Computed values

NpSbS (P4/nmm); PET-OMat-S (machine-learned potential); elastic constant C44 43.10 GPa; Poisson's ratio (Hill average) 0.204; longitudinal speed of sound in a polycrystal 3.717 km/s; transverse speed of sound in a polycrystal 2.267 km/s; elastic Debye temperature 260.1 K
TiGa2 (Cmmm), uniaxial [010] strain of +2.4%; r2SCAN; longest distance from Ti to its first shell of neighbours 3.116 Å; mean transverse strain -0.548 %
K2FeFCl4 (P4/mmm); r2SCAN (remark: not the ground state); net magnetic moment 0.62 μB per atom
FePt6Ni (P4/mmm), -1% (001) biaxial strain; SevenNet-l3i5 (machine-learned potential); energy relative to the unstrained cell 2.530 meV/atom; mean in-plane stress, positive in tension -2.867 GPa